LC-ωPBE predicts that a threefold-coordinated Ga atom with one dangling bond and three N neighbours, near the interface between Al2SiO5 and GaN(0001) (0.9 Å into the GaN from interface 1, the Ga face, (0001), of GaN against Al2SiO5, total charge 0, reaction: among the atoms of Ga• + H2, a step that breaks H-H and forms Ga-H) (remark: one path at one site in one model; the end was held apart, and is no minimum; not checked against measurements) has a reaction energy of 0.34 eV.
HISS gives a Ga dangling bond (backed by three N) near the interface of SiO2 on the polar faces of Al0.25Ga0.75N (0.6 Å into the Al0.25Ga0.75N from interface 1, the metal face, (0001), of Al0.25Ga0.75N against SiO2, total charge 0, reaction: among the atoms of Ga-Cl + H2O, a step that breaks Al-Cl and forms Al-O) (remark: one path at one site in one model; the reactants have a lower arrangement; not checked against measurements) a reaction energy of -1.64 eV.
HISS predicts that a regular O atom near the interface of SiO2 on Si0.5Ge0.5(001) strained to Si (0.3 Å into the Si0.5Ge0.5 from interface 1, total charge +1, reaction: H in a bond of the channel → H on the interface's O) (remark: one path at one site in one model; not checked against measurements) has a reaction energy of 0.22 eV.
r²SCAN+rVV10 gives a threefold-coordinated Ga atom with one dangling bond and three N neighbours, near the interface between SiO2 and GaN(1-100) (0.7 Å into the GaN from interface 2, total charge 0, reaction: Ga• + HF → Ga-F + H) (remark: one path at one site in one model; an end point may not be fully relaxed; not checked against measurements) a reaction energy of 0.75 eV.